DFT results

PBEsol+DMFT predicts that TiMnIr (space group Imma, No. 74) has a largest lasting moment of a d shell in the paramagnet of 1.297 μB, a largest instantaneous moment of a d shell of 2.373 μB and a mass enhancement of the quasiparticles of 1.973.
PBEsol+DMFT predicts that RhCo<sub>2</sub>Ni<sub>8</sub> (space group C2/m, No. 12) (-2.4% (010) biaxial strain) has a largest lasting moment of a d shell in the paramagnet of 1.146 μB, a largest instantaneous moment of a d shell of 1.711 μB and a mass enhancement of the quasiparticles of 2.311.
PBEsol+DMFT gives Heusler TiFe<sub>2</sub>Ge a largest lasting moment of a d shell in the paramagnet of 0.074 μB and a largest instantaneous moment of a d shell of 1.636 μB.
PBEsol+DMFT predicts that Sr<sub>3</sub>NiBi<sub>2</sub>O<sub>9</sub> (space group P-3m1, No. 164) has a largest lasting moment of a d shell in the paramagnet of 0.241 μB, a largest instantaneous moment of a d shell of 1.304 μB and a mass enhancement of the quasiparticles of 1.573.
PBEsol+DMFT gives TiMnIrRu (space group F-43m, No. 216) a largest lasting moment of a d shell in the paramagnet of 3.690 μB and a largest instantaneous moment of a d shell of 3.840 μB.
PBEsol+DMFT gives C<sub>18</sub>H<sub>16</sub>Cl<sub>2</sub>N<sub>4</sub>Pd (space group P-1, No. 2) a largest lasting moment of a d shell in the paramagnet of 0.000 μB and a largest instantaneous moment of a d shell of 0.822 μB.
PBEsol+DMFT predicts that D019 MoCo<sub>3</sub> has a largest lasting moment of a d shell in the paramagnet of 0.240 μB, a largest instantaneous moment of a d shell of 1.765 μB and a mass enhancement of the quasiparticles of 1.531.
PBEsol+DMFT predicts that NaRuBiSbO<sub>6</sub> (space group R3, No. 146) (+1.2% (0001) biaxial strain) has a largest lasting moment of a d shell in the paramagnet of 0.915 μB and a largest instantaneous moment of a d shell of 1.388 μB.
PBEsol+DMFT predicts that FeCo3Zn4 (space group P4/mmm) has a largest lasting moment of a d shell in the paramagnet of 2.048 μB and a largest instantaneous moment of a d shell of 2.409 μB.
PBEsol+DMFT gives HfCo<sub>4</sub>Ge<sub>3</sub> (space group I4/mmm, No. 139) a largest lasting moment of a d shell in the paramagnet of 0.288 μB, a largest instantaneous moment of a d shell of 1.393 μB and a mass enhancement of the quasiparticles of 1.528.
PBEsol+DMFT gives TaNi<sub>3</sub> (space group Pm-3m, No. 221) (keeping the TaRh<sub>3</sub> lattice) a largest lasting moment of a d shell in the paramagnet of 0.142 μB, a largest instantaneous moment of a d shell of 1.067 μB and a mass enhancement of the quasiparticles of 1.282.
PBEsol+DMFT predicts that Fe<sub>3</sub>Ni (space group P2/m, No. 10) (under uniaxial strain of -1% in the [100] direction) has a largest lasting moment of a d shell in the paramagnet of 1.867 μB and a largest instantaneous moment of a d shell of 2.388 μB.
PBEsol+DMFT gives 2H-BaNiO3 a largest lasting moment of a d shell in the paramagnet of 0.007 μB and a largest instantaneous moment of a d shell of 1.178 μB.
PBEsol+DMFT gives FeNiHf<sub>2</sub>O<sub>6</sub> (space group R3, No. 146) a largest lasting moment of a d shell in the paramagnet of 3.848 μB and a largest instantaneous moment of a d shell of 3.869 μB.
PBEsol+DMFT gives TiBr<sub>2</sub>Cl (space group Amm2, No. 38) (+1% (100) biaxial strain) a largest lasting moment of a d shell in the paramagnet of 0.537 μB, a largest instantaneous moment of a d shell of 1.437 μB and a mass enhancement of the quasiparticles of 1.652.
PBEsol+DMFT predicts that MgMnH6 (space group P312) (remark: not the ground state) has a largest lasting moment of a d shell in the paramagnet of 3.249 μB and a largest instantaneous moment of a d shell of 3.438 μB.